Crystal & Symmetry & Theory & Bulk modulus [GPa] \\
\hline
SrCu2Cd & R-3m & MACE-MPA-0 (machine-learned potential) & 36 \\
Na$_{3}$AgCl$_{3}$Br & Pm$\bar{3}$m, #221 & PBEsol & 31 \\
RhAgCu$_{4}$ & F$\bar{4}$3m, #216 & PET-MAD-S 1.6 (machine-learned potential) & 148 \\
KNa$_{2}$TlBrCl$_{3}$ & Pm, #6 & HSE03 & 20 \\
Mg2As2S4BrCl & Cm & PBEsol & 34 \\
BaPtCdSn$_{2}$ & Imm2, #44 & PBEsol & 65 \\
BaSrN6Cl2 & Pm, #6 & B3LYP+SOC & 36 \\
BaSrAl4 & Imm2 & PBEsol & 44 \\
MgCN$_{2}$ (magnesium cyanamide) & R$\bar{3}$m, #166 & r2SCAN & 108 \\
TaV$_{2}$Si$_{6}$ & C222, #21 & MACE-MPA-0 (machine-learned potential) & 214 \\
Pd3Al2GaO6 & C2/m & PBEsol & 198 \\
NaCuMgSnSe$_{4}$ & I$\bar{4}$, #82 & PBEsol & 44 \\
WC-type ZrSe & - & r2SCAN & 126 \\
LaAuN & P4/nmm, #129 & HSE06 & 114 \\
Al8CuIr3 & P422 & PET-OMAD-S (machine-learned potential) & 77 \\
Sc$_{4}$CuRuAg$_{4}$ & Cmmm, #65 & PET-OMat-S (machine-learned potential) & 93 \\
In4TeSeS2 & R3m, #160 & rVV10 & 29 \\
Ta2NbAsSb2 & Amm2 & PET-OMAD-S (machine-learned potential) & 146 \\
Ba$_{4}$Zr$_{3}$O$_{10}$ & I4/mmm, #139 & HISS & 147 \\
TiSiC$_{2}$ & P3m1, #156 & PET-OMAD-S (machine-learned potential) & 180 \\
AuPO$_{4}$ (gold(III) phosphate) & I$\bar{4}$, #82 & PET-MAD-S 1.6 (machine-learned potential) & 68 \\
YSc$_{3}$Pt$_{4}$Sb$_{4}$ & P$\bar{4}$3m, #215 & LDA & 129 \\
Nb2Zn & P4/nmm & PET-OMAD-S (machine-learned potential) & 133 \\
LaAgMg3In2 & P-4m2 & HSE06 & 49 \\
Be3MgS2Se2 & R3m & PBEsol & 74 \\
K$_{2}$ZnPbO$_{4}$ & P2/m, #10 & SevenNet-l3i5 (machine-learned potential) & 71 \\
BaSr$_{2}$Cu & P4mm, #99 & PET-OMAD-S (machine-learned potential) & 16 \\
CdZrNi$_{2}$ & P4/mmm, #123 & HSE06 & 110 \\
Ba$_{3}$Sr$_{3}$As$_{4}$P$_{2}$ & P$\bar{6}$2m, #189 & PBEsol & 42 \\
La$_{3}$ZnCd$_{2}$ & P4/mmm, #123 & HSE06 & 45 \\
kesterite copper cadmium germanium sulfide & I$\bar{4}$, #82 & PET-OMat-S (machine-learned potential) & 68 \\
Zn4SSe2Te & Amm2 & PBEsol & 62 \\